VASP (r2SCAN) gives Ge-doped GaAs (1×10¹³ cm⁻³) under +0.6% strain a BE of 24.7 meV and a r_rms of 3.82 nm.

effective-mass theory with HSE06 parameters and dopant level gives Mg-doped GaP (1.2×10¹⁵ cm⁻³) under +0.52% strain a BE of 44.3 meV.

VASP (PBEsol) gives Si:Al ([Al] = 2×10¹³ cm⁻³, strain ε = +0.315%) a BE of 41.2 meV and a r_rms of 2.64 nm.

VASP (r2SCAN) gives InP with 4×10¹³ cm⁻³ Cd at +0.6% strain a BE of 42.1 meV and a r_rms of 2.42 nm.

VASP (PBEsol) predicts that Si with 7.5×10¹⁴ cm⁻³ B at +0.6% strain has a BE of 32.9 meV, a r_rms of 3.15 nm and a carrier freeze-out temperature of 63.7 K.

VASP (r2SCAN) gives Zn-doped InP (1.2×10¹⁵ cm⁻³) under +0.56% strain a BE of 38.5 meV, a r_rms of 2.62 nm and a carrier freeze-out temperature of 74.5 K.

VASP (PBEsol) predicts that GaAs with 2×10¹³ cm⁻³ Zn at +0.3% strain has a BE of 21.4 meV, a r_rms of 4.54 nm and a carrier freeze-out temperature of 31.6 K.

VASP (PBEsol) gives −0.25%-strained Si containing 3×10¹⁶ Ga atoms/cm³ a BE of 45.0 meV and a carrier freeze-out temperature of 130 K.